We ran DFT (LDA) on Mn2CoRhZn4 (P4/mmm) (1 + 1 superlattice) (remark: doubtful: it includes the strain energy of another functional's geometry) and found that its enthalpy of formation is 0.00 eV per atom.
We ran DFT (PBEsol) on Al1 As3 Ga2 In1 P1 (Pmm2) (2 + 2 superlattice) and found that its atomic volume is 23.4 A^3/atom.
When Cs1 K1 N4 Nb1 V1 (F-43m) (1 + 1 superlattice) is calculated with hybrid DFT (HSE06), the atomic volume is 19.4 A^3/atom.
When 3R-niobium disulfide is calculated with DFT (LDA), the near-Fermi-level density of states (DOS, window half-width ≈ 0.4 eV) is 0.726 states/eV per atom.
When Na2 S1 Se1 Sr1 (P-3m1) (4 + 4 superlattice) is calculated with DFT (r2SCAN), the enthalpy of formation is -1.71 eV per atom.
We ran DFT (r2SCAN) on C1 Cu1 In1 Tb1 Y1 (Pmmm) (3 + 3 superlattice) and found that its net magnetization is 1.24 μB per atom.
We ran DFT (r2SCAN) on Ti2SiGe (P21/c) (2 + 2 superlattice) and found that its near-Fermi-level density of states (DOS, window half-width ≈ 0.4 eV) is 0.391 states/eV per atom.
We ran DFT (PBEsol) on Mo1 Ru2 Si2 Ta1 (Pmm2) (1 + 1 superlattice) and found that its enthalpy of formation is -0.48 eV per atom.
We ran HSE06+D3(BJ) on a free-standing 2D crystal of nickel(II) telluride and found that its E_vac − EF is 5.08 eV.
When Fe1 Mn5 (Cmmm) is calculated with DFT (PBEsol) (remark: doubtful), the enthalpy of formation is -0.02 eV per atom.
When Cu3FeSe2S2 (P-42m) (2 + 2 superlattice) is calculated with DFT (r2SCAN), the Poisson's ratio (Voigt–Reuss–Hill average) is 0.278, the vL (polycrystal) is 3.666 km s⁻¹, the shear sound speed (polycrystalline) is 2.034 km s⁻¹ and the Debye temperature derived from elastic moduli is 248.7 K.
When ordered Mg0.5Cd0.5Se (I-42d) is calculated with rSCAN, the CBM effective mass is 0.17 m0.